| crystal | symmetry | case | theory | energy of substitution [eV] |
|---|---|---|---|---|
| Ti2Ru | P4/mmm | Au substituting for Ru, 1 in 8 | DFT-PBEsol | 1.1 |
| rocksalt HfN | #225 | point defect Ag_Hf, 1 in 27 | hybrid DFT (HSE06) | 4.4 |
| ScIn2GaN4 | Cm | Cd substituting for Sc, 1 in 4 | DFT-PBEsol | 5.8 |
| Sc3InAl2N6 | Pmmm | B substituting for Al, 1 in 8 | DFT-PBEsol | 2.9 |